Formula	Symmetry	Functional	Smallest separation between any titanium atom and another atom [Å]
ZrTiSi₂ (zirconium titanium silicide)	#11	r²SCAN	2.607